LiNbO3-type LiTaO3, Er substituting for Ta (ErTa); HSE06 hybrid DFT (remark: the host's gap is unsure; 4f levels left out); (3+/2+) thermodynamic transition level above the valence band edge: 0.91 eV; (3+/2+) thermodynamic transition level below the conduction band edge: 4.52 eV; (2+/2-) thermodynamic transition level above the valence band edge: 1.32 eV; (2+/2-) thermodynamic transition level below the conduction band edge: 4.10 eV
interstitial O near the interface of amorphous ZrO2 on amorphous Al2O3, 2.7 Å into the amorphous ZrO2 from interface 1, bonded to 1 Al + 1 O at charge +2, bonded to 3 Al at charge -2, Fermi level at the VBM of amorphous ZrO2, against O2 molecules; r2SCAN meta-GGA (remark: one site in one model; includes a wider rearrangement of the stack; the defect moves or rebonds away from this site; its depth differs with its charge; not checked against measurements); ΔH_f (q = +1): 0.55 eV
HfO2 (amorphous, 6.7 surface OH per nm²), F atom (bonded to S; F-S 1.57 Å; one of 2 alike) of intact adsorbed SF4, surface coverage 0.84 nm⁻²; HSE06 ΔSCF on r²SCAN+rVV10 geometries (remark: not checked against measurements; one small patch, and a learned potential made the glass; less sure, as electrons probably drifted into a level that the hole pulls down); core-level F 1s binding-energy shift relative to F bonded to S in gaseous SF4, F-S 1.56 Å: -1.98 eV
Ruddlesden-Popper phase Sr5Sn4O13, σ = 0, space group Cmc2_1, a ≤ b in the ideal RP cell, single domain, T = 0 K, clamped lattice; DFT (PBEsol) (remark: not checked against measurements); lowest principal static dielectric constant: 15.0; intermediate principal static dielectric constant: 15.6; static dielectric constant ε_s (largest principal component): 18.8
P-4m2 phase of Si3Ge with oxygen substituted for 2.08% of its silicon atoms (7.5×10²⁰ dopants per cm³), chemically ordered alloy, neutral supercell dopants, site coordinated by 2 Si + 2 Ge, host r2SCAN lattice constants, mm2 site symmetry, SOC neglected; TASK on r²SCAN geometries (remark: not checked against measurements); conduction valley energy at k = 0.33·Z (from Γ) relative to the CBM in the undoped host: 0.254 eV
TiAlN2 [I4_1/amd, No. 141], Br interstitial (Br_i), lowest-energy site, Br referenced to gas-phase Br2; r²SCAN+rVV10 on rescaled r²SCAN geometries (remark: not checked against measurements; the small cell strains the interstitial, raising its energy); E_sol (no ZPE): 9.89 eV; impurity solution energy after r2SCAN zero-point correction: 9.93 eV
Nb4N3 [I4/mmm, No. 139], In dissolved, rich limits from the elemental reference phases or the onset of spontaneous vacancy formation, neglecting secondary compound phases; r2SCAN meta-GGA (remark: not checked against measurements); equilibrium activation energy for diffusion by the interstitial mechanism, relative to its most stable site (Nb-rich limit): 7.34 eV; equilibrium activation energy for diffusion by the interstitial mechanism, relative to its most stable site (N-rich limit): 8.97 eV
rhombohedral LaAlO3 [R-3c], vacancy of Al, net spin 2 μB at charge +1 and 1 μB at charge 0, in a metastable form at charge 0; HISS (remark: the same atoms are lower as another defect; such values missed their lab check); vertical PL energy, conduction band electron captured by the defect at q = +1: 3.31 eV; vertical valence-band-to-defect transition energy, initial charge +1: 2.85 eV